Simulation summary

* gas-phase reaction CoCp(CO)(PF3) → CoCp(CO) + PF3: PBE0-D3(BJ) Co-P distance to the leaving ligand in the reactant 2.012 Å, total Wiberg-Mayer bond order to the leaving ligand 0.84, relaxed force constant of the bond that breaks 280 N/m, Bader charge on the leaving ligand in the reactant -0.01 e, electronic dissociation energy to unrelaxed fragments 151 kJ/mol